Computed values

| Compound | System | Method | Remark | Result |
|---|---|---|---|---|
| Si in place of Ru at the Σ = 7 (321) symmetric tilt grain boundary (tilt axis [-111]) in CsCl-type RuAl | 1.00 nm² per solute atom | RPBE | not checked against measurements | minimum segregation energy over all sites, relative to a substitutional site in bulk RuAl (negative if bound) -0.98 eV |
| W_Ru at the RuAl(110)/α-quartz SiO2(0001) coincidence interface with O-terminated SiO2 | solute occupying the most open Ru site, one per 1.26 nm², surface cells matched 10:6, rotated by 0°, SiO2 strained 1.1% and -1% | r²SCAN | not checked against measurements; an idealized interface, with no sites tried inside the SiO2; the partner has distorted; may not be fully relaxed; the host has moments that may be an artifact; the interface was relaxed in a higher electronic state | segregation energy relative to a substitutional site in bulk RuAl (negative = favorable segregation) -0.97 eV |